When a C atom (in a molecule with no bond to the surface; bonded to 2 H, O and C) of intact adsorbed BuOH on a-SiO2 (4.1 OH/nm²) (coverage 0.69 per nm²) is calculated with r2SCAN on r2SCAN+rVV10 geometries (remark: one small patch, and a learned potential made the glass; the surface is metastable, as it has a lower form), the ground-state q_Bader(C) is 0.48 e, the final-state Bader charge of C, including the core-hole charge is -0.59 e and the increase in the adsorbate's Bader electron population with the core hole (an overestimate of the charge transfer) is 0.07.